DFT-LDA gives InBPSb [Pmm2] a density of states within about 0.2 eV of the Fermi energy of 0.473 states/eV per atom. PBE+D3(BJ) gives Sb4As3I3 [C2/m] ((001)-plane biaxial strain: +2%, cell clamped out of plane) a density of states within about 0.2 eV of the Fermi energy of 0.442 states/eV per atom, a strain energy per atom of 6.448 meV atom⁻¹ and a ⟨σ_∥⟩ (tension positive) of 1.700 GPa. LAK gives CoMnAs2 [Pmn21] a density of states within about 0.2 eV of the Fermi energy of 0.303 states/eV per atom, a DOS spin polarization near E_F of 60.30 % and a maximum atom-resolved spin moment of 3.259 μ_B. BLYP predicts that Mn2PtNi5 [P4/mmm] has a density of states within about 0.2 eV of the Fermi energy of 0.946 states/eV per atom, a DOS spin polarization near E_F of 8.65 % and a maximum atom-resolved spin moment of 3.179 μ_B. r2SCAN meta-GGA predicts that Al2NP [P-3m1] has a density of states within about 0.2 eV of the Fermi energy of 0.280 states/eV per atom and an average electron speed at the Fermi level of 10.20 10⁵ m/s. r2SCAN meta-GGA gives InAlO3 [Pm-3m] a density of states within about 0.2 eV of the Fermi energy of 0.164 states/eV per atom, a G_H of 103.0 GPa, a Young's modulus (Voigt–Reuss–Hill average) of 265.3 GPa, an elastic constant C11 of 326.0 GPa, an elastic constant C12 of 150.3 GPa and an elastic constant C44 of 114.4 GPa. r2SCAN meta-GGA predicts that ThTc2Si2 [I4/mmm] (+1.6% biaxial strain in the (001) plane) has a density of states within about 0.2 eV of the Fermi energy of 0.700 states/eV per atom and a ⟨σ_∥⟩ (tension positive) of 3.410 GPa. r2SCAN meta-GGA gives Li2VSe2 [P-4m2] a density of states within about 0.2 eV of the Fermi energy of 0.283 states/eV per atom, a DOS spin polarization near E_F of 99.99 % and a maximum atom-resolved spin moment of 2.490 μ_B. BLYP gives TiCoAl2 [P3m1] a density of states within about 0.2 eV of the Fermi energy of 0.778 states/eV per atom, a DOS spin polarization near E_F of -29.81 % and a maximum atom-resolved spin moment of 0.546 μ_B. rVV10 gives InAl2Sb3 [P3m1] (remark: doubtful) a density of states within about 0.2 eV of the Fermi energy of 0.518 states/eV per atom. rVV10 predicts that Sr2TiFeO6 [P4/mmm] has a density of states within about 0.2 eV of the Fermi energy of 0.199 states/eV per atom, a DOS spin polarization near E_F of -59.76 % and a maximum atom-resolved spin moment of 2.691 μ_B. DFT (PBE) gives Rh2Cu [I4/mcm] a density of states within about 0.2 eV of the Fermi energy of 1.377 states/eV per atom, a DOS spin polarization near E_F of -14.86 % and a maximum atom-resolved spin moment of 0.810 μ_B. DFT-LDA gives AsAlNSb [P3m1] a density of states within about 0.2 eV of the Fermi energy of 0.288 states/eV per atom. DFT-LDA predicts that FeCoGa2 [P4/mmm] has a density of states within about 0.2 eV of the Fermi energy of 0.755 states/eV per atom, an average electron speed at the Fermi level of 2.647 10⁵ m/s, a DOS spin polarization near E_F of -44.50 % and a maximum atom-resolved spin moment of 0.415 μ_B. PW91 gives SnSi4C3Ge2 [P3m1] a density of states within about 0.2 eV of the Fermi energy of 0.157 states/eV per atom. DFT-LDA predicts that TaWN2 [P3m1] (-1% uniaxial strain along [0001]) has a density of states within about 0.2 eV of the Fermi energy of 0.685 states/eV per atom, an average electron speed at the Fermi level of 3.047 10⁵ m/s, a strain energy per atom of 1.130 meV atom⁻¹ and an applied uniaxial stress (σ > 0 for tension) of -3.225 GPa. WC gives NbVSe5 [Cm] a density of states within about 0.2 eV of the Fermi energy of 0.433 states/eV per atom, a DOS spin polarization near E_F of 39.33 % and a maximum atom-resolved spin moment of 1.008 μ_B. DFT (PBE) gives MnP-type VAs [Pnma] ((010)-plane biaxial strain: +3%, cell clamped out of plane) a density of states within about 0.2 eV of the Fermi energy of 0.684 states/eV per atom, a strain energy per atom of 27.72 meV atom⁻¹ and a ⟨σ_∥⟩ (tension positive) of 8.925 GPa. DFT-LDA predicts that TaNbN [P31m] has a density of states within about 0.2 eV of the Fermi energy of 0.371 states/eV per atom. DFT (PBE) predicts that PtPdRu2Si4 [Pm] (lattice fixed to that of PtPdNi2Si4) has a density of states within about 0.2 eV of the Fermi energy of 0.605 states/eV per atom. WC gives InTe [Fm-3m] (at 4 GPa) a density of states within about 0.2 eV of the Fermi energy of 0.411 states/eV per atom. RPBE predicts that WMoSi4 [C2/m] (-2% uniaxial strain along [100]) (remark: doubtful: the average over energy may be far from the value at the Fermi level itself, and can even change the other way) has a density of states within about 0.2 eV of the Fermi energy of 0.078 states/eV per atom. optB88-vdW predicts that ordered W0.5Mo0.5S3 [P4/mmm] (remark: doubtful) has a density of states within about 0.2 eV of the Fermi energy of 0.659 states/eV per atom. PBE+D3(BJ) gives CdI2-type TiTe2 (-1.2% uniaxial deformation along [1-100]) a density of states within about 0.2 eV of the Fermi energy of 0.477 states/eV per atom, an average electron speed at the Fermi level of 4.643 10⁵ m/s, a strain energy per atom of 0.958 meV atom⁻¹ and an applied uniaxial stress (σ > 0 for tension) of -0.947 GPa.